orthorhombic FePtPdNi in Pmmm was studied in r²SCAN, where its density of electronic states g(E) within roughly 0.2 eV on either side of the Fermi level equals 0.550 states/eV per atom, its average Fermi velocity equals 4.068 10⁵ m/s, its spin polarization near the Fermi level equals -53.96 % and its maximum site-projected spin moment equals 3.567 μ_B.
Within GGA-PBEsol, orthorhombic ordered Ta0.5Nb0.5C in Pmm2 (lattice parameters set to TaNbN2 values) is found to have a density of electronic states g(E) within roughly 0.2 eV on either side of the Fermi level of 0.712 states/eV per atom and an average Fermi velocity of 4.009 10⁵ m/s.
rhombohedral ordered NiGe0.25Si0.75 in R3 (-0.5% (0001) biaxial strain) was studied in GGA-PBE, where its density of electronic states g(E) within roughly 0.2 eV on either side of the Fermi level equals 0.363 states/eV per atom, its E(ε) − E(0) equals 0.501 meV atom⁻¹ and its half-trace of the in-plane stress tensor (compression negative) equals -1.197 GPa.
Within GGA-PBEsol, orthorhombic FeNiCl4 in Cmmm is found to have a density of electronic states g(E) within roughly 0.2 eV on either side of the Fermi level of 0.792 states/eV per atom, a spin polarization near the Fermi level of -51.05 % and a maximum site-projected spin moment of 3.333 μ_B.
trigonal CuFeSe2 (copper iron selenide) in P3m1 (-1.5% (0001) biaxial strain) was studied in GGA-PBEsol, where its density of electronic states g(E) within roughly 0.2 eV on either side of the Fermi level equals 1.002 states/eV per atom, its average Fermi velocity equals 2.139 10⁵ m/s, its spin polarization near the Fermi level equals -32.60 % and its maximum site-projected spin moment equals 2.974 μ_B.
A 2D slab of Nb5S8 (in-plane strain: +1.6%, biaxial) was studied in RPBE, where its density of electronic states g(E) within roughly 0.2 eV on either side of the Fermi level equals 0.399 states/eV per atom.
Within PBE+SOC, a 2D slab of TiSnTe4 is found to have a density of electronic states g(E) within roughly 0.2 eV on either side of the Fermi level of 0.477 states/eV per atom.
Within GGA-PBEsol, LaNiO3 in Pm-3m is found to have a density of electronic states g(E) within roughly 0.2 eV on either side of the Fermi level of 0.276 states/eV per atom.
Within GGA-PBEsol, PbHgSeTe in R3m is found to have a density of electronic states g(E) within roughly 0.2 eV on either side of the Fermi level of 0.281 states/eV per atom and an average Fermi velocity of 5.970 10⁵ m/s.
Within TPSS, face-centered cubic palladium is found to have a density of electronic states g(E) within roughly 0.2 eV on either side of the Fermi level of 2.139 states/eV per atom and an average Fermi velocity of 2.869 10⁵ m/s.
Within r²SCAN, cubic WSe3 (tungsten triselenide) in Pm-3m is found to have a density of electronic states g(E) within roughly 0.2 eV on either side of the Fermi level of 0.669 states/eV per atom and an average Fermi velocity of 5.922 10⁵ m/s.
Within PW91, orthorhombic ordered Ta0.5Nb0.5N in Pmma (uniaxial strain ∥ [010]: -0.5%) is found to have a density of electronic states g(E) within roughly 0.2 eV on either side of the Fermi level of 0.182 states/eV per atom.
Within GGA-PBE, orthorhombic GeSi4C4Sn in Imm2 (-1% (001) biaxial strain) is found to have a density of electronic states g(E) within roughly 0.2 eV on either side of the Fermi level of 0.095 states/eV per atom, an E(ε) − E(0) of 2.485 meV atom⁻¹ and a half-trace of the in-plane stress tensor (compression negative) of -2.995 GPa.
tetragonal CaBe2Ge2 in P4/nmm was studied in GGA-PBE, where its density of electronic states g(E) within roughly 0.2 eV on either side of the Fermi level equals 0.140 states/eV per atom.
tetragonal ScYN2 in P4/mmm (lattice parameters set to ScInN2 values) was studied in LDA (remark: doubtful), where its density of electronic states g(E) within roughly 0.2 eV on either side of the Fermi level equals 0.036 states/eV per atom.
Fe2Pt3Ni3 in P4mm (+2% uniaxial strain along [001]) was studied in revTPSS, where its density of electronic states g(E) within roughly 0.2 eV on either side of the Fermi level equals 0.785 states/eV per atom, its spin polarization near the Fermi level equals -54.56 % and its maximum site-projected spin moment equals 3.094 μ_B.